monoclinic ZrO2, Zr-site Sr paired with a missing O atom, charge +1, spin 1/2, on the O site with 3 Zr at a mean 2.09 Å, about C1 symmetry, nucleus: Zr with 7 O at 2.02 to 2.38 Å, 2.34 Å from the atom with the most spin / DFT-HSE06 (remark: this charge is never the stable one) / ⁹¹Zr nuclear quadrupole coupling constant (NQCC): -35.8 MHz / asymmetry of the EFG tensor: 0.71 / N↑ − N↓ in the atom's Voronoi cell: -0.010 electrons / N_s↑ − N_s↓ in the atom's PAW sphere: -0.003 electrons / d-orbital spin population in the atom's PAW sphere: -0.008 electrons